Crystal	Case	Theory	Remark	Result
otherwise H-covered Ge(110)	reaction GeH3Cl(g) → GeH3* + Cl* (dissociative adsorption) at two bonded surface atoms (bare Ge and bare Ge), 1.36 nm² cell	transition-state theory on HSE06-D3(BJ)//r²SCAN+rVV10 with a ωB97M-V cluster correction	r2SCAN+rVV10 missed its lab check on barriers	log10(rate/s⁻¹) per free site from the gas at 1 Torr, 300 °C 1.6; log10(rate/s⁻¹) per free site from the gas at 1 Torr, 400 °C 1.6; log10(rate/s⁻¹) per free site from the gas at 1 Torr, 500 °C 1.6; log10 k_ads→TS (k in s⁻¹) at 300 °C 7.7; log10 k_ads→TS (k in s⁻¹) at 400 °C 8.3; log10 k_ads→TS (k in s⁻¹) at 500 °C 8.8
(101) face of α-cristobalite (SiO₂) bearing 4.9 single silanols (≡Si–OH) per square nanometre	reaction O-H* + WCl6 → O-WCl5* + HCl (first ligand exchange), simulation box cross-sectional area: 1.63 nm2	transition-state theory on HSE06-D3(BJ)//r²SCAN+rVV10 with a ωB97M-V cluster correction	r2SCAN+rVV10 missed its lab check on barriers; a lower path may exist; this method's largest rise lies between other states	log10(r/s⁻¹) per free site from the gas at 1 Torr and 100 °C -0.5; log10(r/s⁻¹) per free site from the gas at 1 Torr and 200 °C -0.3; log10(r/s⁻¹) per free site from the gas at 1 Torr and 300 °C -0.2; log10(r/s⁻¹) per free site from the gas at 1 Torr and 400 °C -0.1; log10 surface reaction rate constant (s⁻¹, from the adsorbed state, 100 °C) 3.4; log10 surface reaction rate constant (s⁻¹, from the adsorbed state, 200 °C) 5.1
β-Si₃N₄(0001) with a mixed termination of 6.0 NH and 6.0 Cl per nm²	etch step (*N)SiCl3 + HCl(g) → *NH + SiCl4(g) (HCl breaking the last Si-N back bond; once the site has reacted with 2 HCl), simulation box with 1.50 nm² in-plane area	transition-state theory on HSE06-D3(BJ)//r²SCAN+rVV10 with a CCSD(T) cluster correction	r2SCAN+rVV10 missed its lab check on barriers; includes the strain of a crowded layer	log10(r/s⁻¹) for barrier crossing per vacant site from the gas at 1 Torr and 25 °C -20.4; log10(r/s⁻¹) for barrier crossing per vacant site from the gas at 1 Torr and 250 °C -10.7; log10(r/s⁻¹) for barrier crossing per vacant site from the gas at 1 Torr and 600 °C -5.4; log10 of the elementary-step rate constant in s⁻¹ from the adsorbed state at T = 25 °C -14.0; log10 of the elementary-step rate constant in s⁻¹ from the adsorbed state at T = 250 °C -3.4
Si(110) surface with each topmost Si atom bonded to one H atom	etch step (*Si)(*SiH)2Si(OCH3) + H2O(g) → (*Si)(*SiH)Si(OCH3)(OH) + *SiH2 (H2O breaking the Si-Si chain bond), simulation box with 1.25 nm² in-plane area	transition-state theory on RPBE//r²SCAN+rVV10	r2SCAN+rVV10 missed its lab check on barriers	log10(r/s⁻¹) for barrier crossing per vacant site from the gas at 1 Torr and 25 °C -35.8; log10(r/s⁻¹) for barrier crossing per vacant site from the gas at 1 Torr and 250 °C -19.5; log10(r/s⁻¹) for barrier crossing per vacant site from the gas at 1 Torr and 600 °C -10.7
amorphous-state AlF₃	ligand transfer F* + TiCl4 → Cl* + TiFCl3, which hands Cl to a top Al atom (originally bonded to 5 F), periodic surface cell, 1.39 nm² in area	transition-state theory on ωB97M-V//r²SCAN+rVV10	r2SCAN+rVV10 missed its lab check on barriers; a lower path may exist; one site of one small amorphous model; the barrier may be largely the molecule's release from another site; the products lie above the transition state	log10(rate/s⁻¹) per free site, from the gas at 1 Torr and 150 °C 1.4; log10(rate/s⁻¹) per free site, from the gas at 1 Torr and 250 °C 1.3; log10(rate/s⁻¹) per free site, from the gas at 1 Torr and 350 °C 1.3; log10 k_ads→TS (s⁻¹) at 150 °C, adsorbed state as reactant 4.0; log10 k_ads→TS (s⁻¹) at 250 °C, adsorbed state as reactant 5.5; log10 k_ads→TS (s⁻¹) at 350 °C, adsorbed state as reactant 6.6